DFT results

a free-standing (100) film of 6 cation layers cut from polar orthorhombic (Pca21) ZrO2 (polar axis c, bare) was studied in one-shot HSE06 on r2SCAN+rVV10 orbitals and geometries (remark: this method missed its lab check; the k-mesh can miss a band edge), where its ionisation energy (from the bulk band edge, mean of both faces) equals 8.53 eV.
Within one-shot HSE06 on r2SCAN+rVV10 orbitals and geometries, a free-standing (001) film of 6 cation layers cut from tetragonal (P42/nmc) Hf0.5Zr0.5O2 (indexed on a 3.6 × 3.6 × 5.2 Å cell, Hf and Zr in alternate planes, with 2 HCl taken up on each face per 26 Å² cell) (remark: this method missed its lab check; sensitive to the arrangement of H; the k-mesh can miss a band edge) is found to have an ionisation energy (from the bulk band edge, mean of both faces) of 9.93 eV.
Within HSE06 on r2SCAN+rVV10 geometries, a free-standing (100) slab of polar orthorhombic (Pca21) HfO2 with 5 cation layers (c as the polar axis, unpassivated) (remark: not checked against measurements; the k-mesh can miss a band edge) is found to have an ionisation energy (mean of both faces) of 8.39 eV, an electron affinity (mean of both faces) of 2.96 eV and a calculated band gap (counting any surface states) of 5.4 eV.
a free-standing (110) film of 10 cation layers cut from rock salt (Fm-3m) MgO (2×2 cell, with 1 NH3 taken up on each face per 50 Å² cell) was studied in r2SCAN+rVV10 (remark: not checked against measurements; sensitive to the arrangement of H; the k-mesh can miss a band edge), where its ionisation energy (mean of both faces) equals 4.85 eV, its electron affinity (mean of both faces) equals 1.79 eV and its calculated band gap (counting any surface states) equals 3.1 eV.
Within one-shot HSE06 on r2SCAN+rVV10 orbitals and geometries, a free-standing (01-12) film of 10 cation layers cut from α (corundum, R-3c) Ga2O3 (indexed on a 5.0 × 5.0 × 13.4 Å cell, bare) (remark: not checked against measurements; the k-mesh can miss a band edge) is found to have an ionisation energy (mean of both faces) of 7.79 eV, an electron affinity (mean of both faces) of 3.71 eV and a calculated band gap (counting any surface states) of 4.1 eV.
Within HSE06 on r2SCAN+rVV10 geometries, a free-standing slab model of the anatase (I41/amd) TiO2 (112) surface containing 6 cation layers (HF uptake: 1 per 29 Å² per face) (remark: not checked against measurements; sensitive to the arrangement of H; the k-mesh can miss a band edge) is found to have an ionisation energy (mean of both faces) of 9.05 eV, an electron affinity (mean of both faces) of 5.16 eV and a calculated band gap (counting any surface states) of 3.9 eV.
a free-standing (110) film of 8 cation layers cut from cubic (fluorite, Fm-3m) CeO2 (with 1 NH3 taken up on each face per 42 Å² cell) was studied in one-shot HSE06 on r2SCAN+rVV10 orbitals and geometries (remark: not checked against measurements; sensitive to the arrangement of H; the k-mesh can miss a band edge), where its ionisation energy (mean of both faces) equals 5.13 eV.